chalcopyrite MgSiP2; DFT-r2SCAN; change of the gap with temperature near 300 K at a fixed lattice, with r2SCAN's phonons: -0.288 meV/K